Formula & System & Functional & Remark & ²H NMR quadrupolar coupling parameter C_Q [MHz] & η$_{Q}$ \\
\hline
amorphous In-Ga-Zn-O (In:Ga:Zn = 5:1:6) & H atom (neighbours Zn at 1.66 Å (which has 3 O), In at 2.03 Å (4 O); nearest O at 2.59 and 2.62 Å) at interstitial H (charge -1; as H on metal; nearest metals Zn at 1.7 Å, In at 2.0 Å, In at 2.6 Å, Zn at 3.0 Å and Ga at 3.1 Å) & DFT (r2SCAN) & such values missed their lab check, which had only other elements; a learned potential made the glass; usually not the lowest form at this charge & 0.057 & 0.35 \\